According to HSE, Hf on Al's site next to Hf on Al's site in wurtzite AlN (P63mc) (charge +1, spin 1/2, about Cs symmetry, nucleus: Al with 4 N at 1.88 to 1.90 Å, 5.34 Å from the atom with the most spin) has a quadrupole coupling eQVzz/h of ²⁷Al of 1.65 MHz, a field-gradient asymmetry η of 0.44, a net spin on the atom (in its Voronoi cell) of 0.004 electrons, a net s spin on the atom (in its PAW sphere) of 0.001 electrons and a net p spin on the atom (in its PAW sphere) of 0.001 electrons. At the PBEsol on HSE06 geometries level, a substitutional technetium impurity at the aluminum site in alpha-aluminium oxide (charge +3, spin 1/2, about C1 symmetry, nucleus: Al with 6 O at 1.84 to 1.95 Å, 3.35 Å from the atom with the most spin) (remark: the sign means little, as η is near 1) shows a quadrupole coupling eQVzz/h of ²⁷Al of -2.70 MHz.